First-principles data

We ran r2SCAN on a learned potential's paths on Cs migration by the vacancy mechanism in Cs2UO4 (I4/mmm) (charge: 1, path: the easiest that leads in all three directions) and found that its migration barrier in all three directions is 3.56 eV.
When K vacancy hopping in potassium tetrachloroplatinate (P4/mmm) (ion charge: 1, path: the easiest that leads in all three directions) is calculated with r2SCAN+rVV10 on a learned potential's paths, the migration barrier in all three directions is 0.82 eV.
When Zn vacancy hopping in V₄Zn₅ (I4/mmm) (path: the easiest that leads in all three directions) is calculated with r2SCAN on a learned potential's paths, the migration barrier in all three directions is 0.53 eV.
When Cu vacancy hopping in wurtzite-stannite Cu₂HgS₄Si (ion charge: 1, path: the easiest that leads in all three directions) is calculated with r2SCAN on a learned potential's paths, the migration barrier in all three directions is 0.93 eV.
We ran r2SCAN on a learned potential's paths on Ba vacancy hopping in orthorhombic barium disilicide (path: the easiest that leads in all three directions) and found that its migration barrier in all three directions is 1.23 eV.
When La vacancy hopping in C₂La₂N₄O (C2/c) (ion charge: 3, path: the easiest that leads in all three directions) is calculated with r2SCAN on a learned potential's paths, the migration barrier in all three directions is 2.58 eV.
We ran r2SCAN on a learned potential's paths on Cu vacancy hopping in stannite-type copper cobalt tin sulfide (ion charge: 1, path: the easiest that leads in all three directions) and found that its migration barrier in all three directions is 1.36 eV.
When Mg migration by the vacancy mechanism in Mg2TiO4 (P4122) (charge: 2, path: the easiest that leads in all three directions) is calculated with r2SCAN on a learned potential's paths, the migration barrier in all three directions is 0.98 eV.
When Sr vacancy hopping in O₅RuSr₂ (Pnma) (ion charge: 2, path: the easiest that leads in all three directions) is calculated with r2SCAN on a learned potential's paths, the migration barrier in all three directions is 2.20 eV.
We ran r2SCAN on a learned potential's paths on Sr migration by the vacancy mechanism in SrRu2O6 (P-31m) (charge: 2, path: the easiest that leads in all three directions) and found that its migration barrier in all three directions is 3.32 eV.
We ran r2SCAN on a learned potential's paths on Na migration by the vacancy mechanism in NaCd4P3 (R-3m) (charge: 1, path: the easiest that leads in all three directions) and found that its migration barrier in all three directions is 1.59 eV.
When Geᵢ diffusion in zirconium monogermanide (Pnma) (path: the easiest that leads in all three directions) is calculated with r2SCAN on a learned potential's paths, the migration barrier in all three directions is 1.42 eV.
When In vacancy hopping in thortveitite-type indium disilicate (ion charge: 3, path: the easiest that leads in all three directions) is calculated with r2SCAN on a learned potential's paths, the migration barrier in all three directions is 2.88 eV.
When Pd migration by the interstitial mechanism in BaPd2InGa (P4/nmm) (path: the easiest that leads in all three directions) is calculated with r2SCAN on a learned potential's paths, the migration barrier in all three directions is 1.24 eV.
We ran r2SCAN on a learned potential's paths on Pd migration by the vacancy mechanism in Ti3Pd12Zn (P4/mmm) (path: the easiest that leads in all three directions) and found that its migration barrier in all three directions is 1.66 eV.
When Al migration by the interstitial mechanism in YAl2Si2 (P-3m1) (path: the easiest that leads in all three directions) is calculated with r2SCAN on a learned potential's paths, the migration barrier in all three directions is 3.23 eV.